First-principles data

face-centered cubic Pb, (001) surface plane, 14.8 Å thick by PW91 (remark: doubtful: the k-mesh, or the interpolation on it, may be too coarse) → density of electronic states g(E) within roughly 0.2 eV on either side of the Fermi level 0.469 states/eV per atom
rock-salt PbS, (001) surface plane, 8.8 Å thick by HSE06 hybrid DFT → E$_{vac}$ − E$_{CBM}$ 3.18 eV; vs experimental value: PbS (Fm-3m): electron affinity 4.6 eV (300 K)
scandium gallium oxide ScGaO$_{3}$ (space group Cm, No. 8) by SevenNet-l3i5 (machine-learned potential) → V/N 11.6 Å³ per atom
Cd$_{3}$S$_{2}$Te (space group P-3m1, No. 164), (11-20) surface plane, 4.0 Å thick by r2SCAN meta-GGA (remark: doubtful: it includes the strain energy of another functional's geometry) → surface energy per unit area 0.22 J/m²